{"compound": "LiAg", "space_group": "Pm-3m, cubic", "system": "using the ScAg cell parameters", "method": "DFT (PBE)", "N(E) within ~0.2 eV of EF [states/eV per atom]": 0.305, "mean Fermi velocity ⟨vF⟩ [10⁵ m/s]": 9.017}